Computed values

| formula | case | theory | remark | areal density of contacts from the film's Zr to the electrode's Mo [per nm²] | shortest length of contacts from the film's Zr to the electrode's Mo [Å] | mean length of contacts from the film's Zr to the electrode's Mo [Å] |
|---|---|---|---|---|---|---|
| orthorhombic (Pca2_1) Hf0.5Zr0.5O2(001) ferroelectric capacitor with Mo(110) electrodes at zero bias | 8 cation planes thick, ordered alloy, bcc Mo strained to fit the film, abrupt single-domain model, polarization counted from cubic fluorite, with Sc in place of all the outermost cations and 1/2 O removed for each outermost cation at its top interface, polarized away from the top interface, at the interface that the polarization points toward | r2SCAN+rVV10 | not checked against measurements; the film reconstructed here | 13.9 | 2.81 | 3.20 |